DFT results

## Sc2ZnSiO6 [P21/c], +2.25% shear strain between [100] and [010]
SevenNet-0+D3(BJ) (machine-learned potential) results
strain energy: 1.198 meV atom⁻¹
shear stress σ$_s$: 1.739 GPa